Calculated properties

aqueous-phase reaction of HF with SiH2(SiH3)-SiH3 (Si cluster model) that breaks the Si-Si bond, 3 additional explicit water molecules, 1 M etchant, direct pathway without adduct formation | PBE0-D3(BJ)/SMD//B3LYP-D4 (remark: this method missed its lab check) | largest free energy barrier at 25 °C measured from the reactants or any preceding minimum 108.6 kJ mol⁻¹ | log10(k_Eyring/s⁻¹) per bond at 25 °C with 1 mol/L etchant -6.2
HF2⁻-induced splitting of the Si–Si linkage in Si(SiH3)F2-SiH3 (a molecular model of silicon) in water with NH4⁺ present, with 3 extra waters treated explicitly, 1 mol L⁻¹ preassembled etchant, via an associative path other than the lowest path identified | PBE0-D3(BJ)/SMD//B3LYP-D4 (remark: this method missed its lab check; rough, as a constrained structure stands in for a saddle) | largest free energy barrier at 25 °C measured from the reactants or any preceding minimum 78.5 kJ mol⁻¹